Calculated properties

HfSi2 in C2/c, monoclinic, Na on the Si site (NaSi) (next to 4 Hf and 4 Si), 1 in 20 by GAM (remark: doubtful: it relaxed to a cell whose proportions differ from the given one's by over 8%) => density of states N(E) averaged over approximately EF ± 0.4 eV 0.248 states/eV per atom
Sn3Ge2Si in Pmm2, orthorhombic, Al on the Si site (AlSi) (site 1 of 2), 1 in 4 by DFT-HSE06 => energy of substitution -0.06 eV
Cs4RuO4 in C2/m by DFT-r2SCAN (remark: doubtful) => direction-averaged hole mass mh (harmonic mean) 3.962 m0
Sn2SSe3 in Cm, sheet, 2 layers by PBEsol+D3 (remark: doubtful) => ionization potential 6.00 eV
Ag4ZnIn2 in C2/m, (100) surface, 5.8 Å film by r2SCAN+D3(BJ)-ATM (remark: doubtful) => density of states N(E) averaged over approximately EF ± 0.2 eV 0.401 states/eV per atom
In2FeTi6 in P-62m, hexagonal, Zr on the Ti site (ZrTi) (13-fold site), 1 in 18 by DFT-HSE06 => energy of substitution -0.02 eV
CrMn2Ni in P4/mmm, V substituting for Cr, 1 in 8 by DFT-r2SCAN (remark: doubtful: the average over energy may be far from the value at the Fermi level itself, and can even change the other way) => spin polarization near the Fermi level -9.53 %
Hf2TaAlC3 in R3m by DFT-r2SCAN => density of states N(E) averaged over approximately EF ± 0.4 eV 0.322 states/eV per atom
ZrIn2 in I41/amd, (001) surface, 13.6 Å film by r2SCAN+SOC (remark: doubtful: it includes the strain energy of another functional's geometry) => surface energy per unit area 1.11 J/m^2
MgScAu2, (110) film, about 9 Å thick by DFT (LDA) => workfunction 4.00 eV
B2CSe in I-42d by rMGGAC => median energy of optical transitions 7.579 eV
WTi in Cmme, orthorhombic by DFT-PBEsol => density of states N(E) averaged over approximately EF ± 0.2 eV 1.341 states/eV per atom, ⟨vF⟩ 3.042 10⁵ m/s